Computed values

Ba2FeLiN3Zn in No. 9 was studied in r²SCAN, where its crystallographic density Dx equals 5.16 g/cm³, its energy relative to the most stable decomposition products equals 94 meV atom⁻¹ and its cohesive energy of the solid equals 3.79 eV atom⁻¹.

Within PBEsol+DMFT at 600 K with a fixed double counting, paramagnetic, Fe5Co2 in R-3m is found to have a band gap of the paramagnetic state from DMFT of 0.0 eV, a largest equal-time local moment ⟨m_z²⟩^(1/2) from dynamical mean-field theory (DMFT) of 2.59 Bohr magnetons and a largest long-lived local moment along one axis in paramagnetic DMFT of 2.25 Bohr magnetons.

BHf4N2 in No. 63 was studied in r²SCAN, where its average volume per atom equals 13.6 Å3/atom.

Within HSE06, BaBi6O20V4 in No. 2 is found to have a total magnetic moment per atom of 0.00 Bohr magnetons per atom.